First-principles data

DFT (r2SCAN) gives the (010) face of HfZrO4 (hafnium zirconium oxide) [P2_1/m] (7.2 Å film) (remark: doubtful: it includes the strain energy of another functional's geometry) a surface energy of 1.22 J/m2.
DFT-PBEsol gives the (110) face of Fe3NiB2 (iron nickel boride) [Fmm2] (5.4 Å film) a surface energy of 2.93 J/m2.